Simulation summary

PtRh₆ (C2/m) by DFT-r2SCAN -> near-Fermi-level density of states (DOS, window half-width ≈ 0.2 eV) 1.347 states/eV per atom, arithmetic mean of the Voigt and Reuss shear moduli 153.6 GPa, aggregate Young's modulus Y (VRH) 389.8 GPa, Voigt-Reuss-Hill Poisson ratio ν_VRH 0.269, longitudinal sound velocity v_l (polycrystalline) 5.929 km s⁻¹, polycrystalline transverse sound velocity 3.333 km s⁻¹
HP-clinoenstatite MgO₃Si by DFT-r2SCAN -> threshold energy for strong absorption (10 per micrometer) 7.257 eV, optical reflectivity at a wavelength of 589 nm 6.150 %, refractive index at 589 nm 1.659, imaginary part of the refractive index at 589 nm 0.000, refractive index at 193 nm 1.887, imaginary part of the refractive index at 193 nm 0.043 [expt.: MgO3Si (enstatite (orthorhombic)): refractive index = 1.65 (at 589 nm, single value)]